Calculated properties

Compound & Space group & System & Method & Remark & Result \\
\hline
iridium (Ir) & Fm-3m, #225 & zinc atoms randomly occupying iridium lattice sites, 12.0 per 100 lattice sites & r²SCAN on PBEsol geometries & - & DOS at E$_{F}$ 0.82 states/(eV atom) \\
hexagonal lanthanum sesquioxide & P-3m1, #164 & Sb substitutional on La, net spin 0 μB at charge 0 and 1 μB at charge -1 & r2SCAN meta-GGA & one charge is never the lowest (negative U); this method missed its lab check & acceptor level (0/-) above E$_{v}$ 3.89 eV; acceptor level (0/-) below E$_{c}$ 0.34 eV \\
magnesium monoxide (MgO) & Fm-3m, #225 & N substitutional on O complexed with a Mg vacancy, charge +1, spin 1, about Cs symmetry, nucleus: Mg with 6 O at 2.03 to 2.26 Å, 2.81 Å from the atom with the most spin, mean of 2 alike & HSE06 hybrid DFT & - & ²⁵Mg quadrupolar coupling constant C$_{Q}$ 6.61 MHz; asymmetry parameter η 0.49; spin density integrated over the atom's Voronoi cell 0.006 electrons; s-projected spin magnetization within the atom's PAW sphere 0.001 electrons; p contribution to the site's PAW-sphere spin magnetisation 0.001 electrons \\
monoclinic hafnium(IV) oxide & P2$_{1}$/c, #14 & S substitutional on O complexed with an O vacancy, charge -2, on the O site with 3 Hf at 2.04 to 2.14 Å, atom: S with 4 Hf at 2.39 to 2.50 Å and 6 O at 2.54 to 3.04 Å, part of the defect & r²SCAN ΔSCF & such values missed their lab check, which had only other elements & ΔE$_{B}$(S 2p) relative to S_O (q = 0) -0.33 eV; initial-state term of ΔE$_{B}$(S 2p) (reference: S on the O site, defect charge 0) -0.13 eV; final-state contribution to the S 2p core-level shift relative to S on the O site in charge state 0 -0.20 eV \\
Q³ α-cristobalite SiO$_{2}$(101) surface (4.9 SiOH nm⁻²) & - & band of the bend of OH bonded to Si (the highest in wavenumber of 3 such; one mode per cell) at the reacting site before the step Sn-O-H* + HfCl4 → Sn-O-HfCl3* + HCl (earlier: SnCl4 binds at O-H and loses Cl as HCl, then H2O replaces the grafted group's Cl with OH, releasing HCl (three times)), 1.6 nm² cell & DFT (PBEsol) & not checked against measurements & out-of-plane IR intensity per cell 17 km/mol \\
TiN/o-Hf$_{0.5}$Zr$_{0.5}$O$_{2}$/TiN stack in short circuit ((001)-oriented Pca2_1 film, N-terminated (111) electrodes) & - & 8 cation planes thick, ordered alloy, rock-salt TiN strained to fit the film, abrupt single-domain model, polarization counted from cubic fluorite, with 1 O removed for each outermost cation at its top interface, polarized toward the top interface, planes counted from the interface that the polarization points away from & r²SCAN+rVV10 & not checked against measurements; an electrode reconstructed & Fermi-level density of states of cation layer 1 0.00068 per eV per cation; Fermi-level density of states of cation layer 2 5.2e-05 per eV per cation; Fermi-level density of states of cation layer 3 4e-06 per eV per cation; Fermi-level density of states of cation layer 4 7.7e-06 per eV per cation; Fermi-level density of states of cation layer 5 9.6e-05 per eV per cation; Fermi-level density of states of cation layer 6 0.00099 per eV per cation \\
amorphous Ga-Zn oxide (Ga:Zn = 1:2) & - & O atom (bonded to 4 Zn; 2.69 Å from the defect) at an O vacancy with one H 2.6 Å away (charge -1; as H on metal; the missing O was bonded to 4 Zn; the metals nearest to the vacant site are Zn at 1.5 Å, Zn at 1.6 Å, Zn at 1.8 Å, Zn at 2.1 Å and Zn at 3.5 Å) & LAK on r²SCAN geometries & such values missed their lab check; a learned potential made the glass; metals trap two of the electrons, and in HSE06 such forms are almost never as stable as charge +1 & ¹⁷O quadrupole coupling constant (C_Q) -2.87 MHz \\
dissociation of adsorbed NHNH into adsorbed NHN and H on Rh(100) & - & - & harmonic transition-state theory on RPBE//rev-vdW-DF2 & - & log10 of the forward rate coefficient in s⁻¹ at 200 °C 3.0; log10 of the forward rate coefficient in s⁻¹ at 300 °C 4.8; log10 of the forward rate coefficient in s⁻¹ at 400 °C 6.2; log10 of the reverse rate coefficient in s⁻¹ per surface site at 300 °C, for unit coverages of the reacting species 4.0; common logarithm of the reaction probability per molecule striking the surface from the gas at 300 °C 0.0 \\